Simulation summary

- bulk CdTe (F-43m) in which 6.25% of the tellurium sites are occupied by nitrogen (impurity density 9.0×10²⁰ cm⁻³), ordered doping with neutral centers, lattice parameters constrained to undoped r2SCAN+rVV10 values, excluding spin-orbit coupling: HSE06 on r²SCAN geometries (remark: not checked against measurements) rms hole–impurity matrix element times supercell volume at momentum transfer 0.68 Å⁻¹, 0.19 eV from the band edge 46 eV Å³